Computed values

Ba$_{3}$Ag$_{2}$Sn$_{9}$ [#71] by DFT (r2SCAN) => average Bader volume of Ba 29.0 Å3, average Bader volume of Ag 23.1 Å3, average Bader volume of Sn 32.2 Å3
LaCeVN$_{4}$ [#63] by DFT (r2SCAN) => average Bader volume of La 17.8 Å3, average Bader volume of Ce 16.6 Å3, average Bader volume of V 6.8 Å3, average Bader volume of N 12.9 Å3